First-principles data

Within PET-OMat-S (machine-learned potential), Ga incorporated on the Si sublattice in orthorhombic TiPdSi [Pnma] (sublattice concentration 1/16) is found to have an energy of substitution of 0.7 eV.